Simulation summary

Task: estimate the PBE+D3(BJ) result for trigonal ordered Mg0.5Cd0.25Zn0.25O (#156) (P3m1 order with 10% unlike pairs) (remark: doubtful: it includes the strain energy of another functional's geometry).
Answer: relative energy taking the P3m1 atomic ordering with 40% unlike-species pairs as zero 6.425 meV atom⁻¹

Task: estimate the Stillinger-Weber (force field) result for Cd4S2SeTe (P3m1) (P3m1 order with 10% unlike pairs).
Answer: relative energy taking the P3m1 atomic ordering with 40% unlike-species pairs as zero -0.272 meV atom⁻¹

Task: estimate the PET-OMat-S (machine-learned potential) result for Ga2InAlP4 (P3m1) (P3m1 order with 10% unlike pairs).
Answer: relative energy taking the P3m1 atomic ordering with 40% unlike-species pairs as zero -1.118 meV atom⁻¹

Q: What does PBE0 give for trigonal ordered HgS0.5Se0.25Te0.25 (#156) (P3m1 order with 20% unlike pairs) (remark: doubtful: it includes the strain energy of another functional's geometry)?
A: The relative energy taking the P3m1 atomic ordering with 40% unlike-species pairs as zero is -0.953 meV atom⁻¹.

Task: estimate the PBEsol result for trigonal ordered In0.5Ga0.25Al0.25N (#156) (P3m1 order with 20% unlike pairs).
Answer: relative energy taking the P3m1 atomic ordering with 40% unlike-species pairs as zero 4.144 meV atom⁻¹

Q: What does r2SCAN+rVV10 give for Sn2S2SeTe (P3m1) (P3m1 order with 30% unlike pairs) (remark: doubtful: it includes the strain energy of another functional's geometry)?
A: The relative energy taking the P3m1 atomic ordering with 40% unlike-species pairs as zero is 0.832 meV atom⁻¹.

Task: estimate the GFN1-xTB (tight binding) result for InGaAl2P4 (P3m1) (P3m1 order with 10% unlike pairs).
Answer: relative energy taking the P3m1 atomic ordering with 40% unlike-species pairs as zero 27.08 meV atom⁻¹